DFT results

[r²SCAN] interfacial Ru in the Cu(111)/Al2O3(0001) coincidence interface (alpha polymorph of Al2O3, O-terminated), solute on the most compressed Cu site, one per 0.72 nm², 13:4 cell match, 13.9° rotation, Al2O3 strain -4.2% and -4.2% (remark: not checked against measurements; an idealized interface, with no sites tried inside the Al2O3; the host has moments that may be an artifact): segregation energy from a substitutional site in bulk Cu (negative if bound) = -0.84 eV
[PBEsol] tetragonal (P42/nmc) HfO2 with Y on 9.38% of the cation sites and V on 9.38% of the cation sites, stress-free, one quasi-random Hf26Y3V3O64 cell (remark: not checked against measurements; the tetragonal cell is distorted, and is tetragonal only on average; the cell is held, and may deform if free): mean optical permittivity = 5.32